Computed values

r2SCAN gives a Ga atom (bonded to 4 O; 3.20 Å from the defect) at an O vacancy (charge +2; the missing O was bonded to 3 Ga; nearest metals Ga at 1.9 Å, Ga at 2.2 Å, Ga at 2.9 Å, Ga at 3.0 Å and Ga at 3.2 Å) in amorphous Ga2O3 (a-Ga2O3) (remark: such values missed their lab check; a learned potential made the glass; includes a lasting rearrangement of the glass) a ⁷¹Ga quadrupole coupling constant (C_Q) of 20.7 MHz and a η (EFG) of 0.43.

r2SCAN predicts that an O atom (bonded to 3 In and 1 Zn at 2.07 to 2.26 Å) in amorphous ternary oxide containing indium and zinc in a mole ratio of 1 to 3 (quenched, defect-free, sample ID 6) (remark: such values missed their lab check; a learned potential made the glass) has a nuclear quadrupole coupling constant C_Q of ¹⁷O of -2.31 MHz and a η (EFG) of 0.44.

HSE06 gives a fluorine interstitial in cadmium(II) telluride (remark: a lower state may be missing; this method missed its lab check) a most positive stable charge of 1 e and a lowest stable charge state of -1 e.

CCSD(T)//ωB97X-D3(BJ) predicts that dissociative electron ionisation of isolated Ru(CO)3(NH3) (products: Ru(CO)3, NH3⁺, 2 e⁻) (remark: not checked against measurements; some of this molecule's thresholds have a large triples correction) has a thermochemical threshold E_th(0 K) of 11.64 eV.

transition-state theory on HSE06-D3(BJ)//r2SCAN+rVV10 with a CCSD(T) cluster correction predicts that the reaction O-Si(SiCl3)Cl2* + H2O → O-SiCl2(OH)* + SiHCl3 (co-reactant's ligand exchange; following O-H* + Si2Cl6 → O-Si(SiCl3)Cl2* + HCl; the grafted Si is bonded to one O of the surface; SiCl3 = trichlorosilyl) on α-cristobalite SiO2(101) with a single-silanol surface concentration of 4.9 × 10¹⁴ cm⁻² (slab area 1.63 nm² per cell) (remark: r2SCAN+rVV10 missed its lab check on barriers; a higher saddle may lie on the way; other bonds change too) has a log_10 k(300 °C) for barrier crossing by the adsorbed reactant (k in s⁻¹) of -4.6 and a log_10 k(400 °C) for barrier crossing by the adsorbed reactant (k in s⁻¹) of -2.1.

PBEsol on r2SCAN+rVV10 geometries predicts that polar o-phase (Pca21) HfO2(001) with CoAl(110) top and bottom contacts shorted together (sharp-interface monodomain model, 8 cation planes, CoAl (CsCl prototype) strained to the film's in-plane cell, cubic fluorite reference for P) (remark: not checked against measurements; the electrode is strained by up to 7.3%) has a normal component of the electric field within the film (negative if directed against the polarisation) of 6.6 MV/cm.

r2SCAN gives a Ga vacancy near the interface of a HfO2 layer on a GaAs(110) substrate (distance into GaAs from interface 2 of 1.1 Å, interface 2 being the lower (110) face of GaAs against HfO2, neighbours 3 As + 1 O) (remark: one site in one model; a metastable level in HSE06; includes a wider rearrangement of the stack; not converged with the cell's size; the same calculation in HSE06 missed its lab check) a Fermi level position above the GaAs VBM where the stable charge state changes between -2 and -3 of 0.16 eV.

rev-vdW-DF2 predicts that the reaction HCOOH* → HCO* + OH* on Mo(110) precovered with 1.1 PhMe per nm² (cell cross-section 1.75 nm^2) (remark: not checked against measurements) has a reaction energy with each species adsorbed separately of -1.46 eV.

PBEsol on rescaled r2SCAN geometries predicts that Cl bound to the Hf vacancy in hexagonal hafnium diboride in P6/mmm, hexagonal (Cl with 4 B and 2 Hf neighbors, including Hf vacancy formation, chemical potentials from gaseous Cl2 for Cl and the pure element for Hf) (remark: not checked against measurements) has a solution energy without ZPE correction of 9.12 eV and a ZPE-corrected solution energy (ZPE from r2SCAN) of 9.15 eV.

r2SCAN+rVV10 on rescaled r2SCAN geometries predicts that He migration by the interstitial mechanism in RuO2 in P42/mnm (remark: not checked against measurements; run without spin, though r2SCAN would give the crystal moments) has a migration barrier for 3D diffusion without ZPE correction of 1.58 eV and an E_m for 3D diffusion (incl. r2SCAN ZPE) of 1.60 eV.

r2SCAN-D4//ωB97X-D3(BJ) gives the MoF4 + SiCl3F abstraction channel of the gas-phase MoF5 + SiCl3 reaction (remark: the same calculation in ωB97M-V missed its lab check on transition metals' reaction enthalpies) a reaction enthalpy ΔH_r (298 K) of -200.8 kJ/mol.

r2SCAN with a full core hole gives an O atom (neighbours In at 2.03 Å (which has 4 O), In at 2.04 Å (4 O), In at 2.12 Å (6 O); 1.82 Å from the defect) at an O vacancy (charge +2; the missing O was bonded to 3 In and 1 Ga; nearest metals In at 2.3 Å, Ga at 2.4 Å, In at 2.5 Å, In at 3.2 Å and Ga at 3.5 Å) in amorphous ternary oxide containing indium and gallium in a mole ratio of 2 to 1 (remark: such values missed their lab check; a learned potential made the glass) an E_onset(with defect) − E_onset(without defect) for the same atom's O K-edge absorption of 0.31 eV and an O K-edge NEXAFS centroid shift referenced to the same atom without the defect of -0.10 eV.

r2SCAN predicts that an O atom (bonded to 2 Ga and 1 Zn; 3.69 Å from the defect) at an O vacancy holding one H (charge -1; as H on metal; the missing O was bonded to 3 Ga; nearest metals Ga at 1.7 Å, Ga at 1.7 Å, Ga at 1.7 Å, Ga at 3.5 Å and Ga at 3.7 Å) in amorphous InGaZnO_x (In/Ga/Zn molar ratio 1/4/1) (remark: such values missed their lab check; a learned potential made the glass; metals trap two of the electrons, and in HSE06 such forms are almost never as stable as charge +1) has a nuclear quadrupole coupling constant C_Q of ¹⁷O of 4.67 MHz and a η (EFG) of 0.34.

r2SCAN+rVV10 predicts that one Se atom on free-standing monolayer 1H-MoS2 with O in place of one S of the upper face (where it lands from below) has a theoretical Γ–Γ electronic gap with 81 membrane atoms per supercell of 1.66 eV.

HSE06 predicts that an oxygen–zirconium defect pair (O_i–Zr_Y) in bixbyite yttrium sesquioxide (charge 0, spin 1/2, on the Y site with 6 O at a mean 2.28 Å, about C1 symmetry, nucleus: Y with 6 O at 2.25 to 2.30 Å, 4.15 Å from the atom with the most spin) (remark: this charge is never the stable one; the isotropic part lacks core polarization) has an A_iso(⁸⁹Y) of -4.01 MHz and a ⁸⁹Y uniaxial hyperfine constant (A∥ − a_iso)/2 of -1.53 MHz.

HSE06 predicts that wurtzite ZnO with 16.7% Na and 16.7% Y on the cation sublattice (unstressed, disorder represented by a single Zn32Na8Y8O48 quasirandom cell) (remark: not checked against measurements) has a lattice parameter a of 3.418 Å and a c lattice parameter of 5.202 Å.

binary-encounter-Bethe (BEB) theory on Hartree-Fock orbitals with an ωB97M-V threshold predicts that gaseous IF6 (name: iodine hexafluoride) (remark: this method missed its lab check; its ionization threshold is unsure) has a peak total electron-impact ionisation cross-section of 8.53 Å².

HSE06 on r2SCAN geometries gives cubic aluminium antimonide in F-43m, cubic ([110] tensile deformation with full transverse and shear relaxation) (remark: the same calculation in r2SCAN missed its lab check; a rough estimate, from a coarse k-mesh) an ideal strength in tension, estimated at the strain where the r2SCAN stress peaks of 11.3 GPa.

r2SCAN gives an In atom (bonded to 6 O; to 5 O without the defect; 2.79 Å from the defect) at interstitial H (charge -1; as a hydroxyl; nearest metals Zn at 2.4 Å, In at 2.7 Å, In at 2.8 Å, In at 2.8 Å and Ga at 3.4 Å) in amorphous InGaZnO_x (In/Ga/Zn molar ratio 4/2/3) (remark: such values missed their lab check, which had only other elements; a learned potential made the glass; it may ionize in a larger cell; metals trap two of the electrons, and in HSE06 such forms are almost never as stable as charge +1; includes a lasting rearrangement of the glass) a nuclear quadrupole interaction constant C_Q(¹¹⁵In) of -280 MHz and a η (EFG) of 0.88.

r2SCAN+rVV10 gives calcium and tantalum co-doped o-HfO2 (Pbcn), dopant contents 3.12% Ca and 6.25% Ta of cation sites (unstressed, disorder represented by a single Hf29Ta2CaO64 quasirandom cell) (remark: not checked against measurements) a pseudocubic short-axis length of 4.899 Å, an intermediate pseudocubic lattice parameter of 5.206 Å and a length of the longest pseudocubic cell edge of 5.721 Å.

r2SCAN+rVV10 predicts that (0001)-oriented wurtzite Al0.67Sc0.33N between shorted (110)-oriented molybdenum electrodes (8 cation planes thick, ordered alloy with zigzag chains of the rarer cation, bcc Mo strained to fit the film, abrupt single-domain model, with 1/3 N added for each outermost cation at its top interface, polarized away from the top interface) (remark: not checked against measurements) has an average out-of-plane polar cation–anion displacement in the bulk of 0.50 Å.

HSE06 on r2SCAN geometries gives an O atom (bonded to 1 Ga and 2 Zn; 3.36 Å from the defect) at interstitial H (charge -1; as H on metal; nearest metals Zn at 1.6 Å, Zn at 2.0 Å, Zn at 3.2 Å, Ga at 3.2 Å and Zn at 3.5 Å) in amorphous ternary oxide containing gallium and zinc in a mole ratio of 1 to 1 (remark: such values missed their lab check; a learned potential made the glass; usually not the lowest form at this charge; the sign means little, as η is near 1) a nuclear quadrupole coupling constant C_Q of ¹⁷O of 4.83 MHz.

r2SCAN predicts that lanthanum interstitial in amorphous SnO2 (+3 charge state, average over supercells) (remark: a learned potential made the glass) has an atoms-in-molecules charge of La in the pre-migration state of 2.24 e, a total magnetic moment in the initial state of migration of 0.0 Bohr magnetons, a distance between La and the closest neighboring atom in the initial configuration for migration of 2.25 Å and a distortion energy of the amorphous matrix in the initial state of migration of 4.59 eV.

r2SCAN+rVV10 gives the reaction Ge-O + NH3 → Ge-NH2 + H-O of one molecule with one Ge-O bond in non-crystalline GeO2 (in the activated complex for reaction at Ge in 4-fold O coordination, cleaving a typical 1.77 Å bond to O that links 2 Ge at an angle of 113°) (remark: a learned potential made the glass; other bonds change too; the attacked bond doesn't fully break) an imaginary-mode wavenumber with the rest of the host held rigid of 146 cm^-1, a distance between the attacked Ge and the leaving O of 1.86 Å, a Ge···N separation of the attacked centre and the guest molecule's N of 2.79 Å, an internuclear distance r from the transferred H to the N of the attacking molecule of 1.82 Å and a distance of the transferred hydrogen atom from the leaving oxygen atom of 1.03 Å.